Computed values

A (10-11) film of LaZn2As2 (about 10 Å thick (on the ordered crystal's own axes), with Mg for the outermost Zn) was studied in HSEsol+SOC, where its work function equals 2.74 eV.
Within r2SCAN, ScZr2Bi(001) in #63 (8.5 Å film) is found to have a work function of 3.67 eV.
Within PBEsol, the (110) surface of Ti3WRu2 in P4/mmm (8.7 Å film) is found to have a work function of 4.64 eV.
Rh7Al3(100) in #12 (12.8 Å film) was studied in PBEsol, where its work function equals 4.73 eV.
A (001) film of La3Pt2Cu4 (about 8 Å thick ({10-11} on the underlying hexagonal axes), with Au for the outermost Cu) was studied in MVS, where its work function equals 3.26 eV.
Within r2SCAN+SOC, PdAu2Sn2Sb2(010) in #12 (10.6 Å film) is found to have a work function of 4.59 eV.
A (110) film of NbWMo (about 8 Å thick ({10-10} on the underlying hexagonal axes), with Ta for the outermost W) was studied in optB88-vdW, where its work function equals 4.05 eV.
Ba2MgSn6(11-20) in #164 (13.9 Å film) was studied in r2SCAN, where its work function equals 3.89 eV.